Crystal, Symmetry, Case, Method, κ_ph [W/mK], Phonon thermal conductivity of the isotopically pure crystal [W/mK], Lattice thermal conductivity at a grain size of 100 nm [W/mK], Lattice heat diffusivity [mm²/s], Volumetric heat capacity at constant volume [MJ/(m³ K)], Heat-capacity-weighted phonon–phonon linewidth in per cent of frequency
LiSr2NH2, Pnma, at 300 K, DFT (r2SCAN), 4.1, 4.1, 2.8, 2.3, 1.80, 4.3